First-principles data

With r²SCAN, we obtain for an O atom (bonded to 1 In and 2 Zn; 2.90 Å from the defect) at an O vacancy holding two H (charge 0; as two H on metals; the missing O was bonded to 1 In, 1 Ga and 1 Zn; nearest metals Ga at 2.0 Å, Zn at 2.2 Å, In at 2.2 Å, Ga at 3.0 Å and Zn at 3.7 Å) in low-density amorphous InGaZnO4 (4.75 g/cm³) (remark: not checked against measurements; a learned potential made the glass; with the core hole its sign may differ) an O 1s binding energy shift without final-state effects, relative to the O average in the defect-free film of -0.58 eV and an initial-state O 1s core-level binding energy shift relative to the same atom in the defect-free structure of 0.04 eV.

With r²SCAN, we obtain for an O atom (bonded to 1 Ga and 2 Zn; 3.00 Å from the defect) at interstitial H (charge -1; as a hydroxyl; nearest metals Zn at 2.5 Å, Zn at 2.6 Å, Zn at 2.7 Å, Zn at 3.0 Å and Zn at 3.0 Å) in non-crystalline Ga-Zn oxide of metal composition Ga:Zn = 1:5 (remark: not checked against measurements; a learned potential made the glass; it may ionize in a larger cell; metals trap two of the electrons, and in HSE06 such forms are almost never as stable as charge +1; without the cell's charged background, about 0.2 eV higher per unit of positive charge; with the core hole its sign may differ) an O 1s binding energy shift without final-state effects, relative to the O average in the defect-free film of -0.47 eV and an initial-state O 1s core-level binding energy shift relative to the same atom in the defect-free structure of -0.02 eV.